DFT results

A vacancy of Hf in HfO2 [Pca21] (net spin 1 μB at charge -3 and 0 μB at charge -4, in a metastable form at charge -4) was studied in DD-r2SCAN (remark: one charge is never the lowest (negative U)), where its (3-/4-) charge transition level above the VBM equals 2.38 eV and its (3-/4-) charge transition level below the CBM equals 4.50 eV.